crystal & space group & case & method & remark & result \\
\hline
Cr2GdSi2 & I4/mmm, #139 & - & HSE & - & calculated bandgap 0.00 eV \\
Al2GaP2As & Cm, #8 & neutral phosphorus monovacancy (next to 2 Al and 2 Ga), 36-atom simulation cell & r²SCAN+rVV10 & doubtful & total spin moment m_s of the cell 0.333 Bohr magnetons; largest on-site spin moment 0.045 Bohr magnetons \\
Li2Ba2PSb & P-6m2 & - & PET-OMat-S (machine-learned potential) & - & stiffness matrix element C44 26.38 GPa; Hill-averaged Poisson ratio 0.212; longitudinal wave speed c_L in a polycrystal 3.933 km s⁻¹; S-wave velocity of the polycrystalline material 2.378 km s⁻¹; Debye temperature from elastic constants 254.5 K \\
Ru3CoV4 & Im-3m, #229 & - & r²SCAN & - & E_form -0.28 eV atom⁻¹ \\
NbTa3O10 & Pm, #6 & - & GGA-PBEsol & - & m_e* 0.72 m₀ \\
CuWTi2(110) surface & P4/mmm, #123 & 4.5 Å thick & HSE & doubtful: it includes the strain energy of another functional's geometry & γ_surf 2.22 J/m² \\
Pd2PtHf & P4/mmm, #123 & - & PET-MAD-S 1.6 (machine-learned potential) & - & bulk modulus K 173 GPa \\
Nb2Ta4C3 & P31m, #157 & - & optPBE-vdW & - & near-Fermi-level density of states (DOS, window half-width ≈ 0.4 eV) 0.330 states/eV per atom \\
Ga2Pd2ScY(11-20) surface & P-3m1, #164 & 8.8 Å thick & HSE & - & calculated bandgap 0.00 eV \\
SrBaNCl(11-20) surface & R3m, #160 & 11.8 Å thick & PET-OMAD-S (machine-learned potential) & - & γ_surf 0.56 J/m² \\
SnV6Ge & Pm-3, #200 & zinc dopant on a germanium site, site fraction 1/4 & HISS & - & near-Fermi-level density of states (DOS, window half-width ≈ 0.4 eV) 0.690 states/eV per atom \\
Nb3Ta5C8 & P4/mmm, #123 & neutral carbon monovacancy (site 4 of 4), 32-atom simulation cell & r²SCAN & - & near-Fermi-level density of states (DOS, window half-width ≈ 0.4 eV) 0.347 states/eV per atom \\